the Langmuir–Hinshelwood step HCOOH* + F* → HCOO* + HF* on the (211) surface of Ir precovered with 12.8 F per nm² (simulation cell of 1.09 nm² in the surface plane) was studied in optB88-vdW//rev-vdW-DF2 (remark: not checked against measurements; the layer rearranges into a higher form than its reference, and a lower one may exist; an adsorbed state may be short-lived), where its reaction energy for separately adsorbed reactants and products equals 0.27 eV.